First-principles data

With HSE06, we obtain for neutral interstitial nitrogen (N_i) in BaLaNO (space group Pca2_1, No. 29) (supercell size: 32 atoms) a maximum atomic displacement in the host lattice of 0.220 Å.